Calculations on BaSrZn3O5 (Amm2) with LDA yield a formation energy of -2.13 eV per atom.
With PBEsol+SOC, we obtain for CdHg₂SeTe₂ (I-4m2) a formation energy of -0.25 eV per atom.
With HSE, we obtain for Au₁₀InSn (C2/m) a formation energy of -0.06 eV per atom.
Calculations on Sc2CuAg (P4/mmm) with vdW-DF-cx (remark: doubtful: it includes the strain energy of another functional's geometry) yield a formation energy of -0.31 eV per atom.
With LDA, we obtain for YAlGe (P-62m) (remark: doubtful: it includes the strain energy of another functional's geometry) a formation energy of -0.65 eV per atom.
With r²SCAN, we obtain for Cu₂In₄BiSbTe₄ (C222) a formation energy of -0.28 eV per atom.
With rVV10, we obtain for Pb₄Cd₂S₃Se₃ (C2/m) (remark: doubtful: it includes the strain energy of another functional's geometry) a formation energy of -0.59 eV per atom.
With GGA-PBEsol, we obtain for Cd₃ZnS₃Te (P3m1) a formation energy of -0.55 eV per atom.